[PBE+D3(BJ)] MoSe2, 2D slab: calculated minimum direct energy gap = 1.557 eV
[DFT-LDA] monoclinic Co2AgZn [C2/m]: E_form = 0.23 eV/atom
[HSE06 hybrid DFT] InGaS2, 2D slab, 2L, θ = 180°, S-over-hollow registry (remark: doubtful): conduction band minimum below the vacuum level = 4.41 eV
[DFT (PBE)] TaSe2, 2D slab, bilayer, 180° twist, Se on top of Ta: WF = 5.38 eV